DFT results

r²SCAN+rVV10 run on antipolar orthorhombic (Pbca) Hf0.5Zr0.5O2 with Gd on 3.12% of the cation sites and Ta on 3.12% of the cation sites, stress-free, one quasi-random Hf15Zr15GdTaO64 cell (remark: not checked against measurements; 4f levels left out) finished: calculated E_g (counting any defect levels) = 4.24 eV
HSE06 on r²SCAN+rVV10 geometries run on Ruddlesden-Popper-type Sr₃Hf₂O₇, epitaxial (001) film, -2% in-plane biaxial strain, C2/c symmetry (remark: not checked against measurements) finished: calculated E_g = 5.92 eV
GGA-PBEsol run on antipolar orthorhombic HfO₂ (space group Pbca) with substitutional tin at 6.25% of cation sites and charge-uncompensated vacancies at 3.12% of O sites, 0 GPa, Hf₃₀Sn₂O₆₂ quasirandom supercell, single configuration (remark: not checked against measurements) finished: calculated E_g (counting any defect levels) = 2.65 eV
GGA-PBEsol run on perovskite SrTiO3 with 1 Zr for Ti in 4 formula units, (001) film clamped to the lattice of SrRuO3, space group P1 (remark: not checked against measurements; functionals give different space groups; for one orientation of the dopants) finished: calculated E_g = 2.12 eV
DD-PBE0 on r²SCAN+rVV10 geometries run on TiO₂ in the rutile structure, (100) film clamped to the lattice of RhO2, space group Pnn2 (remark: not checked against measurements) finished: calculated E_g = 3.17 eV
HSE06 on r²SCAN+rVV10 geometries run on HfO₂:(Y,Ta) in the polar Pca2₁ phase, on 3.12% and 3.12% of cation sites respectively, unstressed, one Hf₃₀YTaO₆₄ SQS, uniform polarization inversion, SA-type oxygen displacement across the cation planes, Pbcm structure on the path finished: calculated E_g (at the transition state) = 5.41 eV
HSE06 on r²SCAN+rVV10 geometries run on the 180° domain wall on (010) in polar orthorhombic (Pca21) HfO2, with the tetragonal pattern reversed and the polar layers shifted by half a cell, strained across the polar axis by 0% along a and -3% along b (remark: not checked against measurements) finished: calculated E_g (of a single domain, on the supercell's k-mesh) = 6.07 eV, calculated E_g (with the walls, on the supercell's k-mesh) = 5.18 eV, valence-band offset relative to a single domain = 0.61 eV, ΔE_CBM (vs. single domain) = -0.28 eV
HSE06 on r²SCAN+rVV10 geometries run on polar orthorhombic HfO₂ (Pca2₁) with N on 6.25% of anion sites, charge-compensated by vacancies on 3.12% of O sites, unstressed, Hf₃₂O₅₈N₄ simulation cell, polarization switching of 32 f.u. along the lowest unconstrained path identified finished: calculated E_g (at the transition state) = 4.96 eV
r²SCAN run on layered hexagonal Ga₀.₇₅Sc₀.₂₅N alloyed with La (4.17% of the cation sublattice), flat layers imposed, 0 GPa, Ga₃₄Sc₁₂La₂N₄₈ quasirandom supercell, single configuration (remark: the same calculation in HSE06 missed its lab check) finished: calculated E_g (counting any defect levels) = 1.74 eV
HSE06 on r²SCAN+rVV10 geometries run on layered hexagonal (held flat) GaN with Lu on 8.33% of the cation sites, clamped to the wurtzite phase's (0001) plane at +3% biaxial strain, one quasi-random Ga44Lu4N48 cell (remark: this method missed its lab check) finished: calculated E_g (counting any defect levels) = 2.69 eV
HSE06 on r²SCAN+rVV10 geometries run on polar orthorhombic (Pca21) Hf0.5Zr0.5O2 with Y on 12.5% of the cation sites and compensating vacancies on 3.12% of the O sites, stress-free, one quasi-random Hf14Zr14Y4O62 cell, uniform polarization reversal with oxygen crossing the cation planes, through Pbcm finished: calculated E_g (at the transition state) = 4.80 eV
HSE06 on r²SCAN+rVV10 geometries run on gallium and tantalum co-doped o-Hf₀.₅Zr₀.₅O₂ (Pbcn), dopant contents 12.5% Ga and 12.5% Ta of cation sites, 0 GPa, Hf₁₂Zr₁₂Ga₄Ta₄O₆₄ quasirandom supercell, single configuration (remark: not checked against measurements) finished: calculated E_g (counting any defect levels) = 5.32 eV
GGA-PBEsol run on Y-substituted wurtzite Al₀.₈₃Sc₀.₁₇N (12.5% cation-site substitution), 0 GPa, Al₃₄Sc₈Y₆N₄₈ quasirandom supercell, single configuration (remark: the same calculation in HSE06 missed its lab check) finished: calculated E_g (counting any defect levels) = 3.18 eV
DD-PBE0 on r²SCAN+rVV10 geometries run on Ruddlesden-Popper-type Sr₄Ti₃O₁₀, (001) film clamped to the lattice of SrVO3, space group Cmce (remark: not checked against measurements) finished: calculated E_g = 3.64 eV
HSE06 on r²SCAN+rVV10 geometries run on Pca2₁ Hf₀.₇₅Zr₀.₂₅O₂ with an uncompensated oxygen-vacancy concentration of 1.56% of the O sublattice, unstressed, one Hf₂₄Zr₈O₆₃ SQS, uniform polarization inversion, SA-type oxygen displacement across the cation planes, Pbcm structure on the path finished: calculated E_g (at the transition state) = 2.91 eV
HSE06 on r²SCAN+rVV10 geometries run on monoclinic P21/c ZrO₂ with 6.25% cation-site Gd doping and 1.56% of O sites vacant for charge compensation, Zr₃₀Gd₂O₆₃ SQS supercell, one configuration, matched to the polar phase's (001) plane at 0% biaxial strain, own lowest-energy orientation (remark: not checked against measurements; 4f levels left out) finished: calculated E_g (counting any defect levels) = 5.24 eV
HSE06 on r²SCAN+rVV10 geometries run on wurtzite Al0.67Sc0.33N with Ga on 8.33% of the cation sites, (0001) film at +1% biaxial strain, one quasi-random Al28Sc16Ga4N48 cell, lowest unconstrained path found for polarization reversal in 48 formula units finished: calculated E_g (at the transition state) = 4.01 eV
GGA-PBEsol run on zinc blende AlN with Mg on 4.17% of the cation sites and Ta on 2.08% of the cation sites, stress-free, one quasi-random Al45Mg2TaN48 cell (remark: the same calculation in HSE06 missed its lab check) finished: calculated E_g (counting any defect levels) = 2.02 eV
HSE06 on r²SCAN+rVV10 geometries run on tetragonal (P42/nmc) Hf0.5Zr0.5O2 with N on 6.25% of the anion sites and compensating vacancies on 3.12% of the O sites, stress-free, one quasi-random Hf16Zr16O58N4 cell (remark: not checked against measurements) finished: calculated E_g (counting any defect levels) = 4.96 eV
HSE06 on r²SCAN+rVV10 geometries run on Pca2₁ HfO₂ with 3.12% Ba on cation sites, compensated by vacancies on 1.56% of O sites, (001) layer, +2% biaxial strain, one quasi-random Hf₃₁BaO₆₃ structure, lowest polarization-inversion path found with no constraint on the path, 32 formula units finished: calculated E_g (at the transition state) = 5.46 eV
GGA-PBEsol run on antipolar o-HfO₂ (Pbca) with 6.25% Er cation substitution compensated by 1.56% vacancies on the O sublattice, 0 GPa, Hf₃₀Er₂O₆₃ quasirandom supercell, single configuration (remark: not checked against measurements; 4f levels left out) finished: calculated E_g (counting any defect levels) = 3.86 eV
r²SCAN run on antipolar Pbca polymorph of HfO₂ co-substituted with gadolinium (6.25% of metal sites) and cerium (3.12% of metal sites) and compensated by oxygen vacancies (1.56% of oxygen sites), 0 GPa, Hf₂₉Gd₂CeO₆₃ quasirandom supercell, single configuration (remark: not checked against measurements; 4f levels left out) finished: calculated E_g (counting any defect levels) = 2.30 eV
r²SCAN run on polar orthorhombic (Pca21) HfO2 with Al on 12.5% of the cation sites and compensating vacancies on 3.12% of the O sites, with the dopants clustered on neighbouring sites, stress-free, Hf28Al4O62 cell (remark: not checked against measurements) finished: calculated E_g (counting any defect levels) = 4.45 eV
LDA run on MgO:Be (rock salt, 3 Be_Mg in 16 f.u.), SQS, no configurational averaging, zero stress, space group: P1 (remark: not checked against measurements) finished: calculated E_g = 4.68 eV
HSE06 on r²SCAN+rVV10 geometries run on (Zn, Hf)-codoped w-GaN with Zn on 16.7% and Hf on 16.7% of cation sites, 0 GPa, Ga₃₂Zn₈Hf₈N₄₈ quasirandom supercell, single configuration (remark: this method missed its lab check) finished: calculated E_g (counting any defect levels) = 2.54 eV
HSE06 on r²SCAN+rVV10 geometries run on non-polar orthorhombic (Pbcn) HfO2 with Si on 6.25% of the cation sites, clamped to the polar phase's (111) plane at +2% biaxial strain, in its own lowest orientation, one quasi-random Hf30Si2O64 cell (remark: not checked against measurements) finished: calculated E_g (counting any defect levels) = 6.39 eV
HSE06 run on tetragonal (P42/nmc) Hf0.5Zr0.5O2 with Al on 9.38% of the cation sites and P on 9.38% of the cation sites, stress-free, one quasi-random Hf13Zr13Al3P3O64 cell (remark: not checked against measurements; the tetragonal cell is distorted, and is tetragonal only on average) finished: calculated E_g (counting any defect levels) = 5.48 eV
HSE06 on r²SCAN+rVV10 geometries run on sphalerite-structure Al₀.₆₇Sc₀.₃₃N:In (16.7 at.% of cations), 0 GPa, Al₂₄Sc₁₆In₈N₄₈ quasirandom supercell, single configuration (remark: this method missed its lab check) finished: calculated E_g (counting any defect levels) = 3.83 eV
HSE06 on r²SCAN+rVV10 geometries run on 180° domain wall on the (112̄0) plane in wurtzite BN, {11-20} inversion domain boundary, biaxially strained by -4% in the plane normal to [0001] (remark: not checked against measurements; small changes of the gap are unreliable) finished: calculated E_g (of a single domain, on the supercell's k-mesh) = 6.07 eV, calculated E_g (with the walls, on the supercell's k-mesh) = 6.08 eV, valence-band offset relative to a single domain = -0.03 eV, ΔE_CBM (vs. single domain) = -0.03 eV
HSE06 on r²SCAN+rVV10 geometries run on Ca-substituted wurtzite ZnO (25% cation-site substitution), (0001)-oriented film at -1% biaxial strain, single Zn₃₆Ca₁₂O₄₈ special quasirandom structure (remark: this method missed its lab check) finished: calculated E_g (counting any defect levels) = 3.19 eV
DD-PBE0 on r²SCAN+rVV10 geometries run on perovskite SrTiO3 with 1 Sc for Ti and 1 Nb for Ti in 4 formula units, lowest arrangement found, stress-free, space group P1 (remark: not checked against measurements) finished: calculated E_g = 3.89 eV
HSE06 on r²SCAN+rVV10 geometries run on polar orthorhombic (Pca21) Hf0.5Zr0.5O2 with Ge on 6.25% of the cation sites, (001) film at -2% biaxial strain, one quasi-random Hf15Zr15Ge2O64 cell, uniform polarization reversal through the tetragonal structure finished: calculated E_g (at the transition state) = 5.72 eV